Calculated properties

PET-OMat-S (machine-learned potential) predicts that Mn<sub>2</sub>AlGa (P4/mmm, #123) has a volume of 12.9 Å³/atom.
PBEsol predicts that CdZn<sub>4</sub>O<sub>5</sub> (Immm, #71) has a mean electron mass of 0.15 m_e.
r2SCAN gives PdNiSn<sub>2</sub> (P4mm, #99) (+4.5% (001) biaxial strain) a strain normal to the (001) plane of -2.107 %.
TPSS gives V<sub>4</sub>FeIr<sub>5</sub> (P4/mmm, #123) a volume of 13.6 Å³/atom.
r2SCAN predicts that CaSnBi2O8 (Immm) has a density of 7.007 g/cm³, a mean distance to the nearest neighbour of 2.089 Å, a lattice constant a of 7.016 Å, a lattice constant b of 7.118 Å and a lattice constant c of 13.38 Å.
PBEsol gives In<sub>3</sub>BAs<sub>4</sub> (Imm2, #44) an energy of formation of 0.25 eV/atom.
evGW@r²SCAN gives AuSbS<sub>2</sub> (Pnma, #62) a calculated smallest direct gap of 1.267 eV and a median energy of the optical transitions of 3.755 eV.
PBEsol gives MgVO<sub>3</sub> (Cmcm, #63) (+0.8% (100) biaxial strain) (remark: doubtful) a mean electron mass of 2.28 m_e.
GFN1-xTB (tight binding) predicts that alpha-Si<sub>3</sub>N<sub>4</sub> (P31c, #159) ([0001], [11-20] shear strain component = +3.6%) has an energy relative to the unstrained cell of 3.798 meV/atom and a shear stress of 2.960 GPa.
LAK gives Nb<sub>5</sub>V<sub>2</sub> (I4/mmm, #139) a density of states within about 0.2 eV of the Fermi level of 1.433 states/eV per atom.
HSE06 predicts that La<sub>2</sub>ScGaO<sub>6</sub> (C2/m, #12) (in the unit cell of La<sub>2</sub>ScAlO<sub>6</sub>) has a calculated band gap of 5.59 eV.
PBEsol gives YPd (Cmcm, #63) a density of 7.516 g/cm³, a mean distance to the nearest neighbour of 2.873 Å, a lattice constant a of 3.675 Å, a lattice constant b of 10.37 Å, a lattice constant c of 4.528 Å and a mean distance from the Pd site to its 9 nearest neighbours of 2.932 Å.
LDA gives CrIr3 (Pm-3m) (+0.75% uniaxial strain along [111]) a net moment of 0.26 μB/atom.
r²SCAN+D3(BJ) predicts that Sr<sub>2</sub>CaZr<sub>3</sub>O<sub>9</sub> (Pm, #6) (remark: doubtful) has a hole mass (harmonic mean over directions) of 3.034 m_e.
SCAN+rVV10 gives MgSiO<sub>3</sub> post-perovskite (Cmcm, #63) (-2% (001) biaxial strain) a calculated smallest direct gap of 6.354 eV. Measurements on unstrained MgSiO3 (enstatite, Pbca) find a band gap of 8.8 eV (300 K, normal-incidence specular reflectance).
LDA gives C4H9NO4Se (Pc) (+1.6% biaxial strain in the (001) plane) a calculated band gap of 3.68 eV.